DFT results

formula  space group  system  theory  remark  calculated widest gap near the Fermi level [eV]  calculated gap between filled and empty levels [eV]  experiment
GaAl2P3  P3m1  neutral P vacancy (next to 1 Al and 3 Ga), 24-atom cell  r2SCAN+D3(BJ)  doubtful: the moment doesn't fit the electron count, so bands are partly filled on this k-mesh  0.323  0.000  -
SSeZr  Pnma  neutral F in an interstitial position (F_i), calculated in a cell of 24 atoms  mBJ  -  1.155  0.000  SSeZr (P-3m1): band gap = 1.46 eV (single crystal, n-type, approximate)